First-principles data

NH3 adsorbed on Pt(111), with a quarter layer of O in fcc hollows (2×2), coverage 0.94 per nm², intact | r2SCAN+rVV10 | shortest bond from adsorbate N to surface Pt: 2.12 Å | largest change in N-H bond length on adsorption: 0.004 Å